| Formula | Symmetry | System | Functional | Result |
|---|---|---|---|---|
| trigonal Zr3NiAuCuAl3 | P3 | V_Al⁰, 27-atom supercell | DFT-PBEsol | N(E) within ~0.4 eV of EF 0.653 states/eV per atom |
| A15 V3Al | - | - | r2SCAN+D3(BJ)-ATM | N(E) within ~0.4 eV of EF 1.414 states/eV per atom |
| triclinic VCrRu10 | P1 | - | DFT-r2SCAN | N(E) within ~0.4 eV of EF 0.899 states/eV per atom; energy relative to the composition-weighted average of CrRu5 and VRu5 in their Cm forms -0.303 meV atom⁻¹ |
| triclinic Hf3ZrO | P1 | N_O (next to 5 Hf and 1 Zr), sublattice concentration 1/6 | DFT-PBEsol | N(E) within ~0.4 eV of EF 0.635 states/eV per atom |
| monoclinic Hf3Ta4NbC8 | Cm | O_C (site 2 of 8), sublattice concentration 1/24 | DFT-HSE06 | N(E) within ~0.4 eV of EF 0.220 states/eV per atom |
| monoclinic MgSc2In | C2/m | - | DFT-r2SCAN | N(E) within ~0.4 eV of EF 0.782 states/eV per atom; Voigt–Reuss–Hill shear modulus 41.81 GPa; isotropic Young's modulus in the Voigt–Reuss–Hill (VRH) scheme 102.7 GPa; polycrystalline Poisson's ratio ν (Hill average) 0.229; longitudinal wave speed cL in a polycrystal 5.295 km s⁻¹; transverse acoustic velocity vT in polycrystalline form 3.141 km s⁻¹ |
| cubic Zr3Zn3N | Fd-3m | Au_Zn (12-fold site), sublattice concentration 1/12 | OFR2 | N(E) within ~0.4 eV of EF 0.649 states/eV per atom |
| tetragonal Pd3Te | I-4 | - | rev-vdW-DF2 | N(E) within ~0.4 eV of EF 0.444 states/eV per atom |